Simulation summary

Q: What does DFT (PBEsol) give for KYSSe in R3m, No. 160?
A: The bulk modulus is 43 GPa.